Computed values

Ca2MgZn4In3 (P-4m2) | r2SCAN meta-GGA | colour CIELAB (L*): 81 | colour CIELAB (a*): -3 | colour CIELAB (b*): 2 | colour CIELAB (C*): 4
Rb2USe2S2 (Immm) | r²SCAN+rVV10 shifted to the HSE06 gap | refractive index at 589 nm (along a): 2.76 | refractive index at 589 nm (along b): 3.29 | refractive index at 589 nm (along c): 2.76
BaSrCo2O6 (P-6m2) | HSE06 hybrid DFT | theoretical least direct gap: 2.67 eV
ScZrCu4Al2 (P4/mmm) | r2SCAN meta-GGA | field gradient Vzz (Sc): 0.64 ×10²¹ V/m² | field gradient's asymmetry (Sc): 0.00 | quadrupole coupling size (Sc): 3.40 MHz | highest NQR line (Sc): 0.729 MHz | field gradient Vzz (Zr): -1.27 ×10²¹ V/m² | field gradient's asymmetry (Zr): 0.00
Ag2TeSeS2 (Cc) | r²SCAN+rVV10 | elastic constant (C46): 4.8 GPa
K2PmScSe4 (P2/m) | r²SCAN+rVV10 | nearest neighbours (Sc–Se): 2.76 Å | nearest neighbours (Pm–Se): 2.91 Å | nearest neighbours (K–Se): 3.20 Å
BaCaGa4O8 (Imm2) | r2SCAN meta-GGA | electron density of states mass: 0.37 m_e | effective density of conduction states at 300 K: 5.7e+18 per cm³ | distance to the next conduction band: 3.00 eV | hole mass: 3.0 m_e | hole density of states mass: 5.2 m_e | effective density of valence states at 300 K: 3e+20 per cm³
SrAuF4 (I4/mcm) | r2SCAN meta-GGA | mean Bader basin volume (Sr): 16.3 Å³ | mean Bader basin volume (Au): 20.1 Å³ | mean Bader basin volume (F): 14.4 Å³